- vertical lead iodide/BiClTe heterostructure of monolayers: r²SCAN+rVV10 with HSE06 band edges (remark: this method failed a lab check: barrier for holes) valence band offset E_v(BiClTe) − E_v(PbI2) 0.833 eV
- Hf3Si2/H-terminated diamond(001) contact: DFT-r2SCAN specific interfacial energy 2.28 J/m2
- P-3m1 CaMg2As2(0001) on C2221 Y3TaO7(110): r²SCAN+rVV10 ideal work of separation 1.17 J/m2, smallest cross-interface atomic separation 2.00 Å, interface dipole (ID) 0.29 eV
- crystalline VN on amorphous HfSiO4: DFT-r2SCAN (remark: a learned potential made the glass; this method failed its lab check) effective work function 4.267 eV
- monoclinic hafnium tritelluride (001) on top of cubic germanium(100): r²SCAN+rVV10 (remark: this method failed a lab check: work of separation) ideal work of separation 0.73 J/m2
- cobalt aluminide (110)/polar orthorhombic hafnia-type zirconia(100) interface: r²SCAN+rVV10 interfacial distance 1.41 Å
- Ca3Sr on top of a-Al2O3: r²SCAN with HSE06 band edges (remark: a learned potential made the glass; doubtful) barrier height Φ_Bp 5.072 eV
- trigonal zirconium disulfide (0001) on top of monoclinic Ba3P14(10-1): r²SCAN+rVV10 ideal work of separation 0.24 J/m2, smallest cross-interface atomic separation 2.60 Å, interface dipole (ID) 1.24 eV